FeCd$_{2}$Ag (P4/mmm) (+2% isotropic strain within the (001) plane) was studied in DFT-PBEsol, where its (001) out-of-plane strain equals -3.148 %. KHI2 (I4/mcm) (-1.5% biaxial strain in the (001) plane) was studied in DFT-r2SCAN, where its (001) out-of-plane strain equals 1.242 %. Within DFT-r2SCAN, Hg$_{2}$STe (P$\bar{4}$m2) (+3% isotropic strain within the (001) plane) is found to have a (001) out-of-plane strain of -4.580 %. Within DFT-r2SCAN, ScAlN$_{2}$ (P$\bar{4}$m2) (+2% isotropic strain within the (001) plane) is found to have a (001) out-of-plane strain of -2.644 %.